Formula & Symmetry & Case & Theory & Remark & Result \\
\hline
the aqueous reaction HF + SiH(OH)(AsH2)(SiH3) → SiF(OH)(AsH2)(SiH3) + H2 & - & undissociated molecules at 1 mol/L in pure water, no explicit solvent & ωB97M-V/C-PCM//B3LYP-D4 & checked against only a few measurements & ΔG_rxn at 25 °C -117.2 kJ/mol \\
gas-phase dissociative ionization e⁻ + ScCl3(NHMe2) → ScCl3 + HNMe2⁺ + 2 e⁻ & - & - & r2SCAN-D4//ωB97X-D3(BJ) & not checked against measurements & 0 K thermochemical limit for the reaction 9.72 eV \\
gas-phase dissociation HfMe(OMe) → HfMe + OCH3 & - & - & B2GP-PLYP-D3(BJ)//ωB97X-D3(BJ) & not checked against measurements & bond dissociation energy at 0 K 5.29 eV \\
rhombohedral zinc indium gallium oxide ZnInGaO₄ & R3m & substitutional titanium impurity at the indium site (TiIn), ordered host, defect in charge state +1 & PBEsol & its small supercell probably lowers the symmetry & on-site IFC of Ti (softest axis) 10.4 eV/Å²; on-site force constant of Ti along the intermediate principal axis 16.9 eV/Å²; Ti self-force constant along the stiffest principal axis 17.0 eV/Å² \\
4H-CSi & - & vacancy–chlorine complex (VC–ClC), at two h-type C lattice sites, spin moment 1 μB in the +2 charge state and 0 μB in the +1 charge state, the +2 state being metastable rather than the lowest-energy form & DD-r2SCAN & such barriers missed their lab check, and real ones can be far lower & ΔEb for electron capture, q = +2 (classical, from potential energy curves along the configuration coordinate) 1.93 eV; Marcus-theory energy barrier to electron capture, initial charge +2 1.09 eV; classical barrier to hole trapping by the defect in charge state +1, from configuration-coordinate curves 0.86 eV; hole capture barrier from Marcus theory (initial charge state +1) 0.37 eV \\
amorphous Al₂O₃ with a surface OH density of 7.2 nm⁻² & - & O atom (bonded to H and S; donating an H bond to O) of intact adsorbed MeSO3H, coverage 0.90 × 10¹⁴ cm⁻² & HSE06 ΔSCF on r2SCAN+rVV10 geometries & not checked against measurements; one small patch, and a learned potential made the glass; the surface is metastable, as it has a lower form; at best metastable, as a reacted form is lower & core-level O 1s binding-energy shift (relative to O bonded to H and S in gaseous MeSO3H) -1.67 eV \\
β-N₄Si₃ & - & substitutional antimony impurity at the silicon site (SbSi), q = +1, w/o free-carrier scattering, directional avg. & PBEsol (partly with r2SCAN force constants) + T-matrix and Boltzmann transport & the same calculation in r2SCAN missed its lab check on dopants that give free carriers; the defect's scattering is probably a little low; may not be converged in the phonon mesh; this method makes the pure crystal's conductivity far too high; a defect's relative effect may be much too large & defect concentration at which κ_latt(300 K) is 10% below its defect-free value 2.8e+18 cm⁻³; defect concentration at which κ_latt(300 K) is 50% below its defect-free value 4.6e+19 cm⁻³ \\
SiCl4 adsorbed on Si-terminated C49-TiSi2(021) (axes a < c < b) & - & - & r2SCAN+rVV10//rev-vdW-DF2 & the same calculation in rev-vdW-DF2 missed its lab check & energy of adsorption (negative = exothermic) -0.36 eV; energy of formation from HCl(g), SiH₄(g) and H₂(g) -3.68 eV \\
Wulff-shaped particle of cubic (Fm-3m) ZrO2 & - & bare, from bulk and surface energies alone & one-shot HSE06 on r2SCAN+rVV10 orbitals and geometries & the same calculation in r2SCAN+rVV10 missed its lab check; rests on films that keep their phase only while their symmetry is held; rough under about 2 nm & equivalent sphere diameter below which it is more stable than the monoclinic (P21/c) phase (at that phase's density) 1.6 nm \\
2,2,6,6-tetramethyl-3,5-heptanedione (enol) adsorbed on TiN(111), with a full layer of NH in the places of the next N & - & non-dissociative adsorption, θ = 0.68 nm⁻² & vdW-DF2 & not checked against measurements; an idealized termination & adsorption energy, defined as E(adsorbate/surface) − E(surface) − E(free adsorbate) -0.73 eV \\
AlN & P63mc & recoiling Al atom, wurtzite structure, bonded to 4 N, 192-atom cell at 0 K, kicked along [0.78 0.11 -0.89 -1], 52° from pointing at a bonded neighbour, on a line that passes 1.0 Å from the Al atom 4.2 Å ahead & r2SCAN molecular dynamics & not checked against measurements; from the kinematics of one head-on collision with a free atom & kinematic threshold energy Eth of incident H ions for any lasting lattice damage 295 eV; kinematic threshold energy Eth of incident He ions for any lasting lattice damage 91.1 eV; kinematic threshold energy Eth of incident B ions for any lasting lattice damage 50.2 eV; kinematic threshold energy Eth of incident F ions for any lasting lattice damage 42.3 eV; kinematic threshold energy Eth of incident Ar ions for any lasting lattice damage 42.6 eV; kinematic threshold energy Eth of incident As ions for any lasting lattice damage 52.7 eV \\
5-layer stack of WS2 in AbA BcB CbC BcB CaC stacking & - & site order: bottom to top, uppercase = anion & rev-vdW-DF2 & not checked against measurements & a (constrained to the monolayer lattice constant aML) 3.170 Å; interlayer binding energy per interface 22.71 meV Å⁻²; electrostatic potential offset between vacuum plateaus (top minus bottom) -122.3 mV; 2D sheet polarization normal to the plane (positive toward the top) -1.083 pC/m \\